DFT results

DFT (PBEsol) predicts that Sc on Ga's site in wurtzite GaN [P63mc] (neutral) (remark: from a small supercell, whose images affect the defect strongly) has an on-site spring constant k_min of scandium in the most compliant direction of 17.7 eV/Å², an on-site force constant of Sc along the intermediate principal axis of 20.7 eV/Å² and a Sc self-force constant along the stiffest principal axis of 20.7 eV/Å².
r2SCAN meta-GGA gives Sc incorporated on the Mg sublattice (ScMg) in rock-salt MgO (in the q = +1 charge state) a direction-independent on-site spring constant k of scandium of 20.6 eV/Å².
HSE06 hybrid DFT predicts that Sc incorporated on the Si sublattice (ScSi) in 4H-SiC [P6₃mc] (-1 charged defect on a quasi-cubic Si site of the 4H lattice) (remark: from a small supercell, whose images affect the defect strongly) has an on-site spring constant k_min of scandium in the most compliant direction of 17.9 eV/Å², an on-site force constant of Sc along the intermediate principal axis of 22.3 eV/Å² and a Sc self-force constant along the stiffest principal axis of 22.3 eV/Å².